DFT results

ωB97X-D3(BJ) gives gaseous SnCl3(OtBu)⁻ (doublet, anion of: (tert-butoxo)trichlorotin) a Sn Hirshfeld charge of 0.42 e, a lowest Hirshfeld partial charge on any Cl atom of -0.36 e, a most positive stockholder (Hirshfeld) charge of any Cl atom of -0.31 e, an OtBu Hirshfeld charge of -0.39 e, a Hirshfeld spin population on the Sn atom of 0.44 and a lowest integrated spin density on a single Cl atom (Hirshfeld partitioning) of 0.09. HISS gives N on O's site in amorphous InGaZnO4 of low density (5.53 g/cm³) (at an O site originally bonded to Zn at 1.98 Å, In at 2.15 Å, In at 2.40 Å, In at 2.40 Å) (remark: a learned potential made the glass; not checked against measurements, and a related check on crystals missed; one site in one model) a reaction energy ΔE for V_O (charge 0) + ½N2 → filled site (charge -1) with EF at the conduction band minimum (negative if favourable) of 1.23 eV and a reaction energy ΔE for V_O (charge +2) + ½N2 → filled site (charge -1) with EF at the conduction band minimum (negative if favourable) of 0.63 eV. r2SCAN-D4//ωB97X-D3(BJ) gives the product complex of the gas-phase ligand exchange RuF5 + AlCl3 → RuClF4 + AlCl2F (quartet) (remark: not checked against measurements; spin-contaminated) a H_rel (298 K, separated reactants as zero) of -267.5 kJ mol⁻¹. CCSD(T)//ωB97X-D3(BJ) gives I atom elimination from SeI2 upon gas-phase electron capture to leave the SeI⁻ anion (remark: not checked against measurements) a thermochemical threshold at 0 K of -1.01 eV. rev-vdW-DF2 predicts that substitutional Ru at the Ni site 0.2 Å below the Al/Ni-terminated NiAl(110) surface has a vertical offset of Ru above the highest atoms of the clean substrate of -0.12 Å, a Ru displacement from the ideal lattice site of 0.08 Å, a distance from the ruthenium atom to its nearest aluminum neighbor of 2.47 Å, a distance from the ruthenium atom to its nearest nickel neighbor of 2.88 Å, a q_Bader(Ru) of -2.32 e and a Δr_max (host atoms) of 0.05 Å. HSE06 predicts that HfPdGa (P-62c) (relaxed using the r2SCAN functional) has a (ρ₀λ)_a, constant mean free path of 107 ×10⁻¹⁶ Ω m², a ρλ along the c axis at constant λ of 21.1 ×10⁻¹⁶ Ω m² and a product of bulk resistivity and electron mean free path ρ0λ (constant λ, conductivity averaged over directions) of 45.3 ×10⁻¹⁶ Ω m². optB88-vdW//r2SCAN+rVV10 predicts that the reaction [C4H9S]* + MoCl5 → Cl* + [C4H9S]MoCl4 at a full inhibitor layer of butanethiol (bound by BuSH + OH* → C4H9S* + H2O; 5.6 per nm²) on Cu2O(100) with 5.6 bridging OH per nm² (a model of copper's native oxide) (1.43 nm² cell) (remark: not checked against measurements; a surface atom is drawn up, over an unknown barrier; other bonds change too) has a ΔE_rxn (separated reactants → adsorbed products) of 1.25 eV and an energy of the separated products relative to the separated reactants of 0.43 eV. rev-vdW-DF2 predicts that surface-bound HBr on silicon-terminated NbSi2(10-12) has a change in zero-point energy upon adsorption of 0.02 eV, a net adsorbate charge (Bader partitioning of the electron density) of -0.09 e, a ΔΦ upon adsorption (1 adsorbate per 1.53 nm²) of 0.19 eV and an upper end of the adsorbate's harmonic vibrational spectrum of 2094 cm⁻¹. HSE06 on r2SCAN+rVV10 geometries gives antipolar orthorhombic (Pbca) Hf0.5Zr0.5O2 (clamped to the polar phase's (001) plane at -1% biaxial strain, in its own lowest orientation, one quasi-random Hf16Zr16O64 cell) (remark: not checked against measurements) a HOMO offset relative to the polar Pca2_1 film, with levels aligned at the anions of -0.12 eV and a conduction-band-minimum shift from the polar Pca21 film's value, anion-aligned of -0.18 eV. r2SCAN+rVV10 gives an N atom (bonded to C and Ta) of gaseous (tert-butylimido)tris(ethylmethylamido)tantalum (Ta(NtBu)(NEtMe)3) (isolated molecule) a bonded N–C distance of 1.43 Å and a bonded N–Ta distance of 1.78 Å. r2SCAN+rVV10 gives a surface Rh atom (bonded to 9 Rh, and to O of the adsorbate; 0.1 Å above the adsorbate-free surface's top heavy atom) beside intact adsorbed EtCOOH on pristine Rh(111) (θ = 1.01 nm⁻²) a smallest bond length d(Rh–Rh) of 2.70 Å, a largest bonded Rh–Rh distance of 2.71 Å and a length of the Rh-O bond to the adsorbed species of 2.11 Å. PBEsol gives rutile TiO2 with 4 Ti replaced by Ga and 4 by Ta in a supercell of 8 formula units (lowest-energy configuration found, zero stress, space group P-421m, axes of the ideal rutile cell with a ≤ b) (remark: not checked against measurements) an a-axis lattice constant of 4.640 Å, a unit-cell dimension b of 4.640 Å, a unit cell parameter c of 3.032 Å and a V/Z of 32.63 Å^3. r2SCAN gives an O atom (neighbours Zn at 2.00 Å (which has 4 O), Zn at 2.02 Å (4 O), In at 2.18 Å (5 O), In at 2.25 Å (6 O); 2.7 Å from the defect) at an O vacancy (charge 0; the missing O was bonded to 2 Ga and 1 Zn; nearest metals Ga at 1.4 Å, Ga at 1.7 Å, Zn at 2.0 Å, Zn at 3.0 Å and In at 3.2 Å) in amorphous In-Ga-Zn oxide (In:Ga:Zn = 2:1:2) (remark: such values missed their lab check; a learned potential made the glass) a ¹⁷O NMR quadrupolar coupling parameter C_Q of 2.62 MHz and a quadrupolar asymmetry of 0.41. B2GP-PLYP-D3(BJ)//ωB97X-D3(BJ) gives the gas-phase dissociative ionization e⁻ + CH2OH → HCHO + H⁺ + 2 e⁻ (parent molecule: hydroxymethyl radical) (remark: not checked against measurements) a thermochemical threshold at 0 K of 14.77 eV. harmonic transition-state theory on r2SCAN+rVV10//rev-vdW-DF2 predicts that the reaction Ru(CH2C(CH)CH2)(CO)3* → Ru(CO)3* + CH2C(CH)CH2* on Ru/Si-terminated CsCl-type RuSi(110) (remark: the same calculation in rev-vdW-DF2 missed its lab check on barriers) has a log10 k_fwd (s⁻¹) at 200 °C of 4.5, a log10 k_fwd (s⁻¹) at 300 °C of 6.0, a log10 k_fwd (s⁻¹) at 400 °C of 7.1 and a log10(k_rev/s⁻¹) at 300 °C, per site at unit coverages of 5.0. r2SCAN predicts that Si-site Zr at the (111) ESF in silicon carbide (F-43m) (defect charge of 0) has a Bader charge of Zr at the site nearest the fault plane of 2.06 e, a nearest-neighbour distance of Zr at the site closest to the fault plane of 2.11 Å, a zirconium Bader net charge away from the fault (bulk-like site) of 2.02 e, a shortest interatomic distance to Zr at a site far from the fault of 2.106 Å and a V_rel (far from the fault) of 10.9 Å^3. ωB97X-D3(BJ) predicts that the first-order saddle point along the gas-phase silylation pathway from WBr5 + Si2H6 to W(SiH3)Br4 + SiH3Br (doublet PES) has a magnitude of the imaginary vibrational frequency of 47 cm⁻¹, a bond length d_W–Si of the additional bond between the two reacting species of 2.83 Å, a Mayer bond index of the additional W–Si bond joining the two reactants of 0.44, a bond length d_Br–Si of the additional bond between the two reacting species of 2.91 Å, a Hirshfeld group charge Q of the atoms originating from the first reactant of 0.05 e and an α minus β electron population on the first reactant's atoms of 0.86. optB88-vdW//r2SCAN+rVV10 gives the reaction Si-H* + HfCp(NMe2)3 → Si-Hf(C5H5)(NMe2)2* + HNMe2 (HfCp(NMe2)3 = (cyclopentadienyl)tris(dimethylamido)hafnium) on Si(100)-(2×1), with one H on each dimer atom (1.18 nm² cell) (remark: r2SCAN+rVV10 missed its lab check on barriers) an activation barrier relative to the adsorbed state of 0.65 eV and a transition-state energy referenced to the reactants at infinite separation of -0.22 eV. HISS predicts that pseudomorphic Al0.25Ga0.75As/GaAs(001) heterostructure (interface (1)) (remark: the alloy is an ordered stand-in; not checked against measurements) has a conduction band offset (CBM of Al0.25Ga0.75As less that of GaAs) of 0.18 eV. RPBE//rev-vdW-DF2 gives adsorbed cyclic C(C)CCHCHCH on the NiSi(111) surface exposing both Ni and Si (remark: the same calculation in rev-vdW-DF2 missed its lab check; the surface itself rearranges) a formation energy w.r.t. CH4(g) + H2(g) of 9.05 eV. scalar-relativistic r2SCAN gives the neon–tellurium neutral-atom pair in isolation (lowest electronic state found, unrestricted calculation) a ⟨S²⟩ value at R = 0.2 Å of 2.00, a ⟨S²⟩ value at R = 0.25 Å of 2.00, a ⟨S²⟩ value at R = 0.3 Å of 2.00, a ⟨S²⟩ value at R = 0.35 Å of 0.00, a ⟨S²⟩ value at R = 0.4 Å of 0.00 and a ⟨S²⟩ value at R = 0.45 Å of 0.00. HSE06 on r2SCAN geometries predicts that LiTaO3 (R3c) (LiNbO3-type structure, in tension along [10-10], other stresses relaxed) (remark: on a coarse k-mesh that may miss the band edges) has a bandgap at the r2SCAN peak stress of 4.98 eV. r2SCAN+rVV10 gives Mo/Ta(110), single adatom at a close-packed step (remark: this method missed its lab check on metal adatoms; the program warned about an electronic state; the slab's magnetism may be an artefact) an adsorption energy at the base of the step, with respect to an isolated atom (negative means binding) of -5.807 eV. r2SCAN+rVV10//rev-vdW-DF2 predicts that the dissociation of adsorbed Al(CH3) into adsorbed Al and CH3 on the Ni(111) surface (remark: the same calculation in rev-vdW-DF2 missed its lab check) has an activation energy (Ea) relative to the adsorbed reactant state of 1.34 eV. DD-RSH-CAM gives the Co_{i} defect in alpha-germanium monotelluride (remark: a lower state may be missing; this method missed its lab check on levels) an E_ZPL (hole capture, initial charge +1) of 0.37 eV, an E_rel (h⁺ capture at q = +1) of 0.13 eV, an average phonon energy for hole capture in charge state +1 of 13 meV, a lower bound on the electron–phonon coupling strength (Huang–Rhys S) for hole capture at defect charge +1 of 9.5, a crossing-point barrier for nonradiative multiphonon hole capture by the center in charge state +1 of 0.12 eV and an emission maximum assuming radiative hole capture by a center of charge +1 of 0.24 eV. Experimentally, Nb3Be2 (P4/mbm) has a = 6.5, c = 3.36 Å. RPBE predicts that Nb3Be2 (P4/mbm) has a cell parameter a of 6.5536 Å and a unit-cell parameter c of 3.3864 Å. HSE06 on r2SCAN geometries predicts that an O atom (bonded to 4 Zn; 3.19 Å from the defect) at interstitial H (charge -1; as H on metal; nearest metals Zn at 1.7 Å, Zn at 1.7 Å, Zn at 2.6 Å, Zn at 2.6 Å and Zn at 2.7 Å) in amorphous indium-zinc oxide (1:3 In:Zn) (remark: such values missed their lab check; a learned potential made the glass; usually not the lowest form at this charge) has a ¹⁷O NMR quadrupolar coupling parameter C_Q of 1.83 MHz. HSE06 predicts that migration of the As interstitial in m-hafnium dioxide (path: the lowest for long-range travel along one line, charge +3) (remark: not checked against measurements) has a migration barrier of 3.40 eV, an activation volume for migration (positive when the barrier increases with pressure) of 4.2 Å^3, a rate of change of the diffusion barrier with equibiaxial tensile strain in the (001) plane of -58 meV/% and a slope of the hopping barrier versus tensile strain for uniaxial loading along [100] of -6 meV/%. HSE06-D3(BJ)//r2SCAN+rVV10 gives the reaction [C2H5O]* + Ru(EtCp)2 → EtCp* + [C2H5O]Ru(EtCp) (Ru(EtCp)2 = bis(ethylcyclopentadienyl)ruthenium) at a full inhibitor layer of ethanol (bound by EtOH + OH* → C2H5O* + H2O; 4.1 per nm²) on amorphous TiO2 with 4.1 OH per nm² (1.46 nm² cell) (remark: not checked against measurements; one patch of a glass that a learned potential made) an energy of the separated products relative to the separated reactants of 2.63 eV. RPBE on r2SCAN+rVV10 geometries gives isolated Ti atom on a suspended pristine 1H-MoS2 monolayer (remark: not checked against measurements; assumes that the spin changes freely) an energy barrier for passing through the monolayer from the landing site of 2.44 eV. transition-state theory on r2SCAN+rVV10 predicts that 1,3-diisopropylimidazol-2-ylidene adsorbed on amorphous SiO2 surface with an OH density of 4.1 nm⁻² (surface cell area 1.45 nm²) (remark: not checked against measurements; one patch of a glass that a learned potential made; the slab has a lower form) has an Arrhenius activation energy Ea,des for desorption of the intact molecule, T = 250 °C of 1.50 eV, a log10(A_des / s⁻¹) for molecular desorption at 250 °C of 18.3, a log10 of the rate constant for non-dissociative desorption in s⁻¹ at 150 °C of 0.4, a log10 of the rate constant for non-dissociative desorption in s⁻¹ at 250 °C of 3.9, a log10 of the rate constant for non-dissociative desorption in s⁻¹ at 350 °C of 6.2 and a log10 of the rate constant for non-dissociative desorption in s⁻¹ at 450 °C of 7.8. a mean-field microkinetic model on rev-vdW-DF2 (worse than guessing on published processes) gives the MoSi2 film grown by thermal ALD from sequential MoF5 and SiH3N(CH3)2 exposures, in that order, on Si-terminated tetragonal-phase MoSi2(112) (doses: 10 Pa for 2 s then 100 Pa for 10 s, with 5 s purges) (remark: this model missed its lab check; growth from the precursor alone may be false; saturation is unsure, as dense layers rebuild the surface; by-products leave only because the model's crowding weakens their binding; unlimited, CVD-like growth from an endless supply of gas, with solid C favoured) a net Mo growth per cycle at 400 °C of 27 atoms/nm² and a net Si growth per cycle at 400 °C of 53 atoms/nm².